formula  symmetry  case  functional  remark  result
ordered V3Ge0.5Sn0.5  Pm-3  -  HLE17  -  N(E) within ~0.2 eV of EF 1.548 states/eV per atom
InLa2Si  Fm-3m  constrained to the La2InGa lattice  DFT (PBEsol)  -  N(E) within ~0.2 eV of EF 0.879 states/eV per atom; mean magnitude of the group velocity on the Fermi surface 3.831 10⁵ m/s; Drude ħω_p (rms average over x, y and z) 4.123 eV; ⟨ρλ⟩ (orientational average) 15.63 10⁻¹⁶ Ω m²
AsMoP  Cmc21  biaxially strained by -2.25% in the (001) plane  LAK  -  N(E) within ~0.2 eV of EF 0.135 states/eV per atom
In4K  I4/mmm  -  BEEF-vdW  -  N(E) within ~0.2 eV of EF 0.425 states/eV per atom
Cu2Pd  C2/m  -  optPBE-vdW  -  N(E) within ~0.2 eV of EF 0.329 states/eV per atom
NNbTi  P31m  constrained to the NbVN lattice  vdW-DF-cx  -  N(E) within ~0.2 eV of EF 0.438 states/eV per atom
SrAuSn  P4/nmm  on the lattice of SrRhSn  r2SCAN meta-GGA  doubtful: the average over energy may be far from the value at the Fermi level itself, and can even change the other way  N(E) within ~0.2 eV of EF 0.597 states/eV per atom
Cd2Ir3Zr2  R-3m  [1-100] axis strained uniaxially by +1.2%  r²SCAN+SOC  -  N(E) within ~0.2 eV of EF 0.461 states/eV per atom
Sn3Ge4C  P3m1  at 3 GPa  HSE06 hybrid DFT  -  N(E) within ~0.2 eV of EF 0.083 states/eV per atom
AlCaSr  P4/nmm  constrained to the SrCaZn lattice  r2SCAN meta-GGA  -  N(E) within ~0.2 eV of EF 0.965 states/eV per atom
KBaAgVSe4  I-4  -  DFT (PBEsol)  -  N(E) within ~0.2 eV of EF 0.440 states/eV per atom; spin polarization around the Fermi energy 99.95 %; highest spin moment of any atom 0.971 μB
Al5MoTi2  Pmmm  -  HSE06 hybrid DFT  -  N(E) within ~0.2 eV of EF 0.377 states/eV per atom; GH 78.70 GPa; polycrystalline Young's modulus (Hill) 196.8 GPa; Hill-averaged Poisson ratio 0.251; longitudinal wave velocity of the polycrystalline aggregate 7.347 km/s; polycrystalline transverse sound velocity 4.238 km/s
VNbRh6  P4/mmm  -  optB86b-vdW  -  N(E) within ~0.2 eV of EF 0.571 states/eV per atom
Rh2Ta  Cmmm  -  optB88-vdW  -  N(E) within ~0.2 eV of EF 0.517 states/eV per atom
Ag2InSb2Sn  R3m  [0001] axis strained uniaxially by -0.75%  DFT (PBEsol)  -  N(E) within ~0.2 eV of EF 0.416 states/eV per atom; energy relative to the unstrained structure 0.013 meV atom⁻¹; uniaxial stress (+ tensile, − compressive) -0.076 GPa
AgNRuSr2  P4/mmm  -  r²SCAN+SOC  -  N(E) within ~0.2 eV of EF 0.373 states/eV per atom